Computed values

- Y2ScGaN4(11-20) surface (space group R3m, no. 160), d_slab = 4.9 Å: PBEsol mean distance to the nearest neighbour 2.096 Å, distance between the film's outermost nuclei 3.448 Å, shortest distance between two atoms 1.870 Å
- indium nitride (InN), (10-10) slab, d_slab = 12.2 Å: PBEsol electron affinity 4.98 eV; vs measured: InN (P63mc): electron affinity 5.8 eV (approximate)
- PdNiSi2 (space group Pmn21): PBEsol lattice constant a 3.388 Å, lattice constant b 5.367 Å, lattice constant c 5.831 Å, density 6.930 g/cm³, mean distance to the nearest neighbour 2.333 Å, shortest distance between two atoms 2.332 Å
- NbMo, thin film exposing the (010) face, ~9 Å slab cut parallel to the {110} planes of the cubic parent structure: RPBE density of states within about 0.2 eV of the Fermi level 0.958 states/eV per atom